formula, symmetry, case, method, remark, result
ordered Ge0.5Si0.5O2, #14, +1% uniaxial strain along [010], r2SCAN, doubtful: the differences between the cells may be largely numerical noise or rounding, hole mass (harmonic mean over directions) 1.311 m_e
Zn3S2Se, P3m1, +2.4% biaxial strain in the (11-20) plane, LDA, -, hole mass (harmonic mean over directions) 0.276 m_e
scandium tantalate (ScTaO4), #65, -, PBE, -, hole mass (harmonic mean over directions) 2.113 m_e; shear modulus (Hill average) 95.04 GPa; Young's modulus (Hill average) 244.5 GPa
ordered Hf0.75Ti0.25O2, #71, -, PBE, -, hole mass (harmonic mean over directions) 1.946 m_e
ordered Hf0.5Ti0.5O2, #115, -, mBJ, doubtful, hole mass (harmonic mean over directions) 1.562 m_e
lanarkite-type dilead molybdate, -, -, PBEsol, -, hole mass (harmonic mean over directions) 2.030 m_e
ordered Cd0.5Hg0.5ZrS3, #155, +0.8% biaxial strain in the (0001) plane, LDA, doubtful, hole mass (harmonic mean over directions) 0.398 m_e
boron nitride (BN), #42, -2.4% uniaxial strain along [100], GFN1-xTB (tight binding), doubtful, hole mass (harmonic mean over directions) 1.328 m_e
AlScLa2O6, #123, -, PBE, doubtful, hole mass (harmonic mean over directions) 1.134 m_e
Hf3Si3N8, #174, -, PBE, -, hole mass (harmonic mean over directions) 3.823 m_e
cadmium thioaluminate (CdAl2S4), #227, on the lattice of ZnAl2S4, WC, -, hole mass (harmonic mean over directions) 0.588 m_e
ordered W0.25Mo0.75S2, #25, -, GFN1-xTB (tight binding), doubtful: it relaxed to a cell whose proportions differ from the given one's by over 8%, hole mass (harmonic mean over directions) 0.943 m_e